* clean In₀.₅Ga₀.₅As(110) surface, recoil ejection of In from the surface, individual trajectory of indium recoiling perpendicularly outward from 0.71 Å below the slab's highest atom, initial kinetic energy 6.059 eV, 3 In–As bonds to the surface, 0 K, 1.46 nm² cell: r2SCAN molecular dynamics rise of the In (at 147.81 fs) 3.55 Å, rise of the In (at 179.23 fs) 4.09 Å, rise of the In (at 208.63 fs) 4.53 Å, rise of the In (at 244.63 fs) 5.01 Å